According to DFT-PBEsol, Re3SnC (Pm-3m) has a density ρ of 16.42 g/cm^3, a mean NN distance of 2.228 Å, a length of lattice vector a of 4.116 Å and an average distance from the Re site to its 2 nearest neighbors of 2.058 Å.
According to SevenNet-0 (machine-learned potential), Ga2AlBN4 (Pm) (-2% biaxial strain in the (001) plane) has a strain energy per atom of 10.65 meV per atom and a mean in-plane stress σ_∥ (positive = tensile) of -8.852 GPa.
At the DFT-PBE level, Mn2SeTe (P-4m2) (remark: not the ground state) shows an average volume per atom of 29.4 A^3/atom.
At the SevenNet-l3i5 (machine-learned potential) level, La3Si2 (P4/mbm, #127) (at 3 GPa) shows an average volume per atom of 26.7 A^3/atom.